DFT results

Q: What does DFT (r2SCAN) give for Gd3Si2S8Br in C2/c?
A: The occupation n_4p per Br atom is 5.4 and the DOS-weighted average of E − E_VBM over occupied Br 4p states is -1.49 eV.

Task: estimate the DFT (r2SCAN) result for Y2Cu4GeSi3 in P-4m2.
Answer: lightness (L*) 77, a* -1, b* coordinate in CIELAB colour space -3 and chroma in the CIE L*a*b* colour space 3

Q: What does DFT (r2SCAN) give for Cs2CaTa6Cl18 in R-3?
A: The VB1–VB2 splitting is 1.07 eV.

Q: What does r2SCAN+rVV10 give for the bismuth palladium scandium selenide BiPdScSe3 in P21/m?
A: The dNN(Pd–Se) is 2.54 Å, the dNN(Sc–Se) is 2.68 Å and the dNN(Bi–Pd) is 2.87 Å.

Task: estimate the DFT (r2SCAN) result for 193Ir Mössbauer spectroscopy of calcium europium iridium oxide CaEu2IrO6 in P21/c.
Answer: Ir isomer shift δ (vs. Ir metal) -0.35 mm/s

Task: estimate the hybrid DFT (HSE06) result for the lanthanum copper tin sulfide LaCuSnS3 in Cmcm.
Answer: calculated direct gap Eg^dir 2.17 eV, calculated SOC-corrected band gap 1.95 eV and calculated minimum direct band gap with spin-orbit coupling 2.15 eV

Task: estimate the DFT (r2SCAN) result for the ytterbium zinc osmium oxide Yb2ZnOsO6 in C2/m.
Answer: bulk modulus B0 165 GPa

Task: estimate the DFT (r2SCAN) result for MgAu4Al3 intermetallic in I4/mmm.
Answer: DOS at EF 0.25 per eV per atom

Q: What does DFT (r2SCAN) give for CrRh4Pt4 in I4/mmm?
A: The shear modulus G is 127 GPa, the Young modulus is 325 GPa, the Poisson coefficient is 0.28, the calculated density is 16 g/cm^3, the modulus of hydrostatic compression is 250 GPa and the A^U is 0.27.

Q: What does DFT (r2SCAN) give for the lithium calcium iron nitride LiCa2FeN2 in P42/mnm?
A: The effective mass of holes in the a–b plane is 7.5 m0 and the mh* (∥ c) is 10 m0.

Q: What does DFT (r2SCAN) give for Ba2MgAu3Sn4 in P-4m2?
A: The lightness (L*) is 74, the a* is 1, the b* coordinate in CIELAB colour space is 0.00 and the chroma in the CIE L*a*b* colour space is 1.

Task: estimate the r2SCAN+rVV10 result for C32H22As2N4O2 in P-1.
Answer: occupation n_4p per As atom 1.9, DOS-weighted average of E − E_VBM over occupied As 4p states -4.58 eV, occupation n_2p per O atom 4.9, DOS-weighted average of E − E_VBM over occupied O 2p states -2.28 eV, occupation n_2p per N atom 3.6 and DOS-weighted average of E − E_VBM over occupied N 2p states -3.16 eV